{"formula": "TaAlO4", "sg": "#36", "case": "external pressure of 6 GPa", "xc": "DFT (PBEsol)", "remark": "doubtful", "hole mass (harmonic mean over directions) [m_e]": 1.167}
{"formula": "cubic TaNaO3", "sg": "#221", "case": "external pressure of 8 GPa", "xc": "DFT (PBE)", "calculated band gap [eV]": 2.41, "lab value": "TaNaO3 (perovskite, Pnma) at ambient pressure: band gap 4.0 eV (approximate)"}
{"formula": "SnCd3Sc2O8", "sg": "#8", "case": "uniaxially strained by +3% along [001], zero transverse strain", "xc": "SevenNet-0+D3(BJ) (machine-learned potential)", "energy relative to the unstrained cell [meV/atom]": 6.733, "uniaxial stress, positive in tension [GPa]": 5.032}
{"formula": "MoWS2Te2", "sg": "#187", "case": "+0.75% shear deformation between [11-20] and [0001]", "xc": "r2SCAN+rVV10", "lowest optical phonon at the zone centre (negative if imaginary) [cm⁻¹]": 24.16}
{"formula": "Co2MoSi6", "sg": "#164", "case": "external pressure of 5 GPa", "xc": "r2SCAN meta-GGA", "density of states within about 0.2 eV of the Fermi level [states/eV per atom]": 0.318}
{"formula": "Cd4S2SeTe", "sg": "P3m1", "case": "+2.4% shear strain between [0001] and [1-100]", "xc": "MACE-MPA-0 (machine-learned potential)", "energy relative to the unstrained cell [meV/atom]": 0.639, "shear stress [GPa]": 0.285}
{"formula": "ordered Hf0.75Zr0.25S2", "sg": "#115", "case": "with the lattice vectors of Hf3TiS8", "xc": "vdW-DF-cx", "hole mass (harmonic mean over directions) [m_e]": 0.348}
{"formula": "PbMgGe2N4", "sg": "#8", "case": "external pressure of 8 GPa", "xc": "CHGNet 0.3.0+D3(BJ) (machine-learned potential)", "volume [Å³ per atom]": 12.5}
{"formula": "Ga12FeY4", "sg": "#229", "xc": "DFT (PBE)", "energy of formation [eV per atom]": -0.54}
{"formula": "CuCaOSe", "sg": "#47", "xc": "DFT (PBEsol)", "energy of formation [eV per atom]": -1.05}
{"formula": "CuAgO", "sg": "#67", "xc": "PBE+U", "remark": "doubtful: it relaxed to a cell whose proportions differ from the given one's by over 8%", "volume [Å³ per atom]": 15.9}
{"formula": "TiS2", "sg": "#164", "xc": "PBE+D3(BJ)", "lowest optical phonon at the zone centre (negative if imaginary) [cm⁻¹]": 164.6}